formula; symmetry; method; remark; formation energy [eV/atom]
Ge2InScTe5; P-3m1, No. 164; SevenNet-l3i5 (machine-learned potential); doubtful: it includes the strain energy of another functional's geometry; -0.43